Calculated properties

PBEsol ΔSCF on r2SCAN+rVV10 geometries run on bare amorphous InGaZnO4, surface O atom (bonded to Zn, and to Ta of the adsorbate; 0.3 Å below the adsorbate-free surface's top heavy atom) beside reacted Ta(NMe2)5 (split into C8H24N4Ta (on Ga and O) and C2H6N (on Ga)), coverage 0.86 per nm² (remark: its lab check passed, but had no case like this; one small patch, and a learned potential made the glass; other products may be lower) finished: O 1s core-level binding energy (CLBE, from the surface's pre-adsorption vacuum level, aligned to one measured peak) = 535.76 eV, O 1s BE shift from the substrate signal = -0.33 eV
HSE06 on r2SCAN geometries run on a-InGaZnO (In:Ga:Zn = 4:2:3), In atom (bonded to 6 O at 2.08 to 2.42 Å), quenched structure 6, no defects (remark: such values missed their lab check, which had only other elements; a learned potential made the glass) finished: C_Q (e²qQ/h) of ¹¹⁵In = -144 MHz
DFT (r2SCAN) run on amorphous indium gallium oxide with an atomic In:Ga ratio of 1:1, O atom (bonded to 2 In and 2 Ga; 3.60 Å from the defect) at an O vacancy (charge +2; the missing O was bonded to 1 In and 2 Ga; nearest metals Ga at 1.8 Å, In at 2.3 Å, Ga at 2.7 Å, Ga at 2.8 Å and In at 3.2 Å) (remark: such values missed their lab check; a learned potential made the glass; includes a lasting rearrangement of the glass) finished: ¹⁷O quadrupolar coupling constant C_Q = 2.51 MHz, quadrupole asymmetry parameter η = 0.70
rev-vdW-DF2 run on reaction Ta((CH3)3CN)(N(CH3)2)2(NH3)* → Ta((CH3)3CN)(N(CH3)2)2(NH2)* + H* on N-terminated ε-TaN(10-11) (remark: this method puts whole depositions too far uphill) finished: reaction energy at infinite separation of the adsorbed species = -1.07 eV
r2SCAN ΔSCF run on rutile tin(IV) oxide, rhodium substitutional on tin, charge -1, atom: Sn with 6 O at 2.04 to 2.09 Å, 3.2 Å from the defect (remark: such values missed their lab check, which had only other elements) finished: ΔBE(Sn 3d) vs. defect-free bulk = -0.57 eV, Sn 3d BE shift due to initial-state effects, relative to the perfect lattice = -0.51 eV, screening contribution to the Sn 3d binding-energy shift with respect to the pristine crystal = -0.06 eV
PBEsol on r2SCAN geometries run on NiAl in Pm-3m, Mo migration by the vacancy mechanism, on Ni's site, paired with a vacancy of Ni (remark: the same calculation in r2SCAN missed its lab check; an upper bound) finished: E_a for diffusion at constant c_v = 2.56 eV
B2GP-PLYP-D3(BJ)//ωB97X-D3(BJ) run on gaseous VMe2⁻, quintet, anion of: dimethylvanadium (remark: the triplet is spin-contaminated, so the true gap may differ much) finished: quintet-to-triplet electronic energy change = 0.18 eV
r2SCAN on r2SCAN+rVV10 geometries run on α-cristobalite SiO2(101) surface with 4.9 single silanol groups per nm², C atom (in C3H8AlO2; bonded to H, O and 2 C) of the adsorbed product of the step O-AlMe(OiPr)* + H2O → O-Al(OH)(OiPr)* + CH4 (earlier: AlMe2(OiPr) monomer binds at O-H and loses Me as CH4), θ = 0.61 nm⁻² (remark: the product may have lower forms) finished: net Bader charge of the carbon atom in the ground state = 0.52 e, atoms-in-molecules (AIM) charge on C with the core vacancy present and its charge counted = -0.57 e, core-hole-induced increase in the adsorbate's Bader electron count (overestimates CT) = 0.08